Computed values

r2SCAN predicts that Bi substituting for Si at the (110) antiphase boundary in SiC (space group F4̄3m, No. 216) (after in-plane rigid-body translation from the ideal configuration, in the +1 charge state) has a d_min(Bi–X) at the site nearest the fault plane, X = any neighboring atom of 2.132 Å and a Bi nearest-neighbour distance far from the fault plane of 2.139 Å.
PBEsol gives substitutional Bi on the W site at the 1/2⟨111⟩ edge dislocation in W (space group Im3̄m, No. 229) (Burgers vector b = 1/2⟨111⟩, ξ = ⟨112⟩, glide on (110), linear defect density of 1 per 7.7 Å) a Bi nearest-neighbour distance at the dislocation core of 2.79 Å, a Löwdin charge on Bi at the dislocation core of -0.01 e, a distance r from the core center, most stable site of 1.8 Å and an excess Voronoi volume of the lowest-energy site, evaluated in the undecorated dislocation core of 16.7 %.
PBEsol gives substitutional Bi on the Ta site at the 1/2⟨111⟩ screw dislocation in Ta (space group Im3̄m, No. 229) (b = 1/2⟨111⟩, line direction ⟨111⟩, defect spacing of 8.5 Å along the line) a Bi nearest-neighbour distance at the dislocation core of 2.86 Å, a Löwdin charge on Bi at the dislocation core of 0.01 e, a distance r from the core center, most stable site of 3.0 Å and an excess Voronoi volume of the lowest-energy site, evaluated in the undecorated dislocation core of 0.6 %.
r2SCAN gives interstitial Bi in amorphous Al₂O₃ (for q = 0, averaged over cells with only the lowest-energy site of each counted) (remark: this method missed its lab check; a learned potential made the glass) a dNN of Bi of 2.25 Å.
PBEsol predicts that substitutional Bi (Al site) at the 1/2⟨110⟩ dislocation of 60° character in Al (space group Fm3̄m, No. 225) (Burgers vector b = 1/2⟨110⟩, ξ = ⟨110⟩, glide on (111), linear defect density of 1 per 8.5 Å) has a Bi nearest-neighbour distance at the dislocation core of 2.91 Å, a Löwdin charge on Bi at the dislocation core of 0.31 e, a distance r from the core center, most stable site of 1.4 Å and an excess Voronoi volume of the lowest-energy site, evaluated in the undecorated dislocation core of 7.1 %.
PBEsol gives substitutional Bi on the Ir site at the 1/2⟨110⟩ edge dislocation in Ir (space group Fm3̄m, No. 225) (Burgers vector b = 1/2⟨110⟩, ξ = ⟨112⟩, glide on (111), linear defect density of 1 per 9.4 Å) a Bi nearest-neighbour distance at the dislocation core of 2.72 Å, a Löwdin charge on Bi at the dislocation core of 0.02 e, a distance r from the core center, most stable site of 2.1 Å and an excess Voronoi volume of the lowest-energy site, evaluated in the undecorated dislocation core of 6.9 %.
r2SCAN gives Bi substituting for Si at the interstitial-type Frank partial in Si (space group Fd3̄m, No. 227) (Burgers vector 1/3⟨111⟩, line along ⟨110⟩, fault plane (111), core structure: 5/7 ring, with every atom fourfold, one defect per 15.4 Å of line) a dNN(Bi) at the dislocation core, q = +1 of 2.66 Å, a net atomic charge of Bi at the dislocation core from Löwdin population analysis, charge state +1 of 0.25 e, a distance from the dislocation core center to the most stable site, q = +1 of 3.6 Å and an excess Voronoi volume of its most stable site in the clean dislocation core, for charge state +1 of 10.2 %.